Computed values

trigonal Al6As2PSb3 [P31m, no. 157]
functional: DFT (PBEsol)
formation energy: -0.2 eV per atom

orthorhombic Y4O4TeSe [Cmmm, no. 65]
functional: DFT (PBEsol)
formation energy: -3.1 eV per atom

hexagonal Al2CuAgO4 [P-6m2, no. 187]
functional: SevenNet-l3i5 (machine-learned potential)
formation energy: -2.0 eV per atom

cubic Cd3MgO4 [Pm-3m, no. 221]
functional: PBE+D3(BJ)
remark: doubtful: it includes the strain energy of another functional's geometry
formation energy: -1.4 eV per atom

orthorhombic GeSi3O8 [Pmmm, no. 47]
functional: DFT-LDA
formation energy: -2.8 eV per atom

In5AlP6 [Pmm2]
functional: PET-OMat-S (machine-learned potential)
formation energy: -0.3 eV per atom

monoclinic GaInAl10N12 [C2/m, no. 12]
functional: DFT-LDA
remark: doubtful: it includes the strain energy of another functional's geometry
formation energy: -1.3 eV per atom

hexagonal HfMg4Ca [P-6m2, no. 187]
functional: MACE-MPA-0 (machine-learned potential)
formation energy: 0.1 eV per atom

orthorhombic TaSc2LuO7 [C2221, no. 20]
functional: DFT (PBEsol)
formation energy: -3.4 eV per atom

rhombohedral Al2GaInO6 [R3, no. 146]
functional: PBE+D3(BJ)
formation energy: -2.4 eV per atom

Cs2SnF6 [P-3m1]
functional: DFT (PBE)
formation energy: -2.8 eV per atom

rhombohedral Cd5S3Se2 [R-3m, no. 166]
functional: MACE-MPA-0 (machine-learned potential)
formation energy: -0.5 eV per atom